First-principles data

1. SnPdAg4 in C2: AM05 (remark: doubtful: it includes the strain energy of another functional's geometry) energy of mixing ΔE_mix (reference states: Pd5Sn and Ag5Sn, both in space group R32) -15.02 meV/atom